Calculations on H2 adsorbed on a full inhibitor layer of bis(dimethylamino)dimethylsilane (bound by SiMe2(NMe2)2 → SiC6H17N2* + ½ H2; 1.9 per nm²) on Ru (0001), bare (cell footprint 1.57 nm²) with r²SCAN+rVV10 (remark: the reference surface relaxed to a lower form) yield a shortest adsorbate–surface H–Ru distance (H of the adsorbate, Ru of the surface) of 3.17 Å and a net QTAIM (Bader) charge of the adsorbed species of -0.03 e.